formula & space group & case & functional & result \\
\hline
SnF2 & Pbcn & - & r²SCAN & electronic permittivity by r2SCAN 2.75 \\
HfSc₃B₆ & Amm2 & - & r²SCAN & net moment 0.00 μB per atom \\
PtP₄F₁₂ & I4̄3m & - & HSE06+D3 & theoretical least direct gap 6.43 eV; theoretical band gap with spin-orbit coupling 6.35 eV; density 3.29 g/cm³; energy above competing phases 46 meV/atom \\
Zn(OH)F (zinc hydroxyfluoride) & Pnma & (001) surface & r²SCAN & ionization potential 6.35 eV \\